WSe2 (tungsten diselenide), sheet, bilayer, 180° twist, Se on top of W
functional: HSE06@PBE
VBM depth below vacuum: 5.21 eV

ordered In0.5Ga0.5S, sheet, bilayer, 180° twist, S on top of In
functional: HSE06@PBE
remark: doubtful
VBM depth below vacuum: 6.82 eV

GaTe (gallium telluride), sheet
functional: PBE+D3(BJ)
VBM depth below vacuum: 5.32 eV

WS2 (tungsten disulfide), sheet, bilayer, 180° twist, S on top of W
functional: r2SCAN+rVV10+SOC
VBM depth below vacuum: 5.45 eV

Tl2O (thallium(I) oxide), sheet, bilayer, 180° twist, Tl above subsurface Tl
functional: DFT (r2SCAN)
VBM depth below vacuum: 4.94 eV

STeW, sheet, 180°-twisted bilayer with S in the hollow position
functional: r2SCAN+rVV10
remark: doubtful
VBM depth below vacuum: 3.27 eV

MoTe2 (molybdenum ditelluride), sheet
functional: DFT-PBEsol
VBM depth below vacuum: 4.88 eV

MgI2 (magnesium iodide), sheet, parallel-stacked bilayer, I on top of I
functional: r2SCAN+D3(BJ)
VBM depth below vacuum: 6.65 eV

SnS2 (tin disulfide), sheet, bilayer, 180° twist, S above subsurface S
functional: DFT (LDA)
VBM depth below vacuum: 6.81 eV

Bi2Te3, sheet, two layers, parallel, Te over a deeper Te
functional: DFT (LDA)
VBM depth below vacuum: 5.18 eV

MoSeTe, sheet, two layers, parallel, Te over Mo
functional: DFT (r2SCAN)
remark: doubtful
VBM depth below vacuum: 5.67 eV

ordered In0.5Ga0.5S0.5Se0.5, sheet, bilayer, 180° twist, S on top of Se
functional: HSE06@PBE
remark: doubtful
VBM depth below vacuum: 5.81 eV